Calculations on Cu substituting for Zn in ZnMoO4 (P2/c) (1 in 4) with RS-DDH (remark: doubtful) yield a calculated largest energy gap near the Fermi level of 2.971 eV. Experimentally, undoped ZnMoO4 (wolframite, P2/c) has a band gap of 3.22 eV. With mBJ, we obtain for Cd substituting for Sr in BaSr2AlO4F (I4/mcm) (1 in 8) a calculated largest energy gap near the Fermi level of 5.023 eV and a calculated electronic gap between occupied and empty levels of 5.023 eV. Calculations on HfSnS4 (P3m1) with optB88-vdW yield a calculated largest energy gap near the Fermi level of 1.168 eV and a calculated electronic gap between occupied and empty levels of 1.168 eV. Calculations on Hg2Zn2Se3Te (P-4m2, no. 115) with HISS (remark: doubtful) yield a calculated largest energy gap near the Fermi level of 0.867 eV.